At the PET-MAD-S 1.6 (machine-learned potential) level, ordered Ga0.5In0.5Sb in Cm, No. 8 shows a volume of 25.7 Å³/atom.